DFT results

We ran rev-vdW-DF2 on the reaction AlCl* → Al* + Cl* on Co(0001) (remark: this method missed its lab check) and found that its forward barrier E_a,fwd, referenced to the adsorbed reactant is 0.70 eV and its transition-state energy referenced to the vapor-phase reactant is -1.97 eV.
We ran r2SCAN-D4/SMD//B3LYP-D4 with no outer waters on the aqueous conversion of [Ni(NH3)2(OH)(H2O)3]⁺ (octahedral, triplet) to [Ni(NH3)2(OH)(H2O)]⁺ (square planar, singlet) (balanced by liquid water) (remark: not checked against measurements) and found that its standard-state Gibbs free energy change (25 °C) is 40.8 kJ mol⁻¹.
When an O atom (bonded to 2 Ga and 1 Zn; 3.30 Å from the defect) at an O vacancy (charge +2; the missing O was bonded to 1 Ga and 2 Zn; nearest metals Zn at 2.4 Å, Zn at 2.5 Å, Ga at 2.7 Å, In at 2.9 Å and Ga at 3.4 Å) in amorphous phase of In-Ga-Zn-O with 5:1:3 cation stoichiometry is calculated with r²SCAN (remark: not checked against measurements; a learned potential made the glass; without the cell's charged background, about 0.2 eV higher per unit of positive charge; with the core hole its sign may differ), the initial-state O 1s core-level shift (CLS) from the mean O binding energy in the defect-free film is 0.32 eV and the initial-state ΔBE(O 1s) vs. the same atom without the defect is 0.25 eV.
When substitutional Al on the Pt sublattice paired with a single Pt vacancy in Pt2Al3 [P-3m1] is calculated with r²SCAN (remark: not checked against measurements; a lower path may exist), the activation volume of migration along the c axis is 9.8 Å3, the Vineyard prefactor of the jump rate, c-axis hop is 4.0 THz and the absolute value of the imaginary vibrational frequency at the transition state for the jump along the c axis is 3.1 THz.